DFT results

When P/Ni(111) (single adatom) is calculated with RPBE, the d(ad–Ni), shortest, most stable site is 2.15 Å, the zad − z_top(clean) at the lowest-energy site is 1.62 Å, the Bader charge at the lowest-energy site is -0.12 e, the magnitude of the adatom's Hirshfeld magnetic moment (spin only) at the lowest-energy site is 0.01 μB and the energy of the hcp hollow relative to the fcc hollow is 0.013 eV.
We ran RPBE on a single Cu atom adsorbed on a pseudomorphic Ni bilayer on Co(0001) (remark: the added element's arrangement is assumed) and found that its nearest-neighbour distance to Ni at the saddle point for the most facile hop is 2.35 Å, its height above the topmost atom of the clean surface at the saddle point of the lowest-barrier hop is 1.89 Å, its Bader partial charge at the lowest-barrier hop's transition state is 0.08 e and its magnitude of the adatom's Hirshfeld spin moment at the transition state of the lowest-barrier hop is 0.05 μB.